Calculated properties

Task: estimate the PBE0-D3(BJ)//ωB97X-D3(BJ) result for the gas-phase ion-pair formation e⁻ + SiH(NMe2)2 → SiH(NMe2)⁻ + NMe2⁺ (rearranged) + e⁻ (remark: not checked against measurements).
Answer: thermochemical reaction threshold ΔE(0 K) 7.95 eV

Task: estimate the B2GP-PLYP-D3(BJ)//ωB97X-D3(BJ) result for the gas-phase dissociative ionization e⁻ + W(O)Et4 → WEt4⁺ (rearranged) + O + 2 e⁻ (remark: not checked against measurements).
Answer: thermochemical reaction threshold ΔE(0 K) 12.75 eV

Task: estimate the CCSD(T)//ωB97X-D3(BJ) result for the gas-phase dissociative electron attachment e⁻ + GaMe3(PH3) → GaMe2(PH3)⁻ (as loosely held pieces) + CH3 (remark: not checked against measurements).
Answer: thermochemical reaction threshold ΔE(0 K) 2.37 eV

Q: What does ωB97M-V//ωB97X-D3(BJ) give for the gas-phase dissociative electron attachment e⁻ + As(OH)(OiPr)2 → As(OiPr)2 + OH⁻ (remark: not checked against measurements)?
A: The thermochemical reaction threshold ΔE(0 K) is 2.18 eV.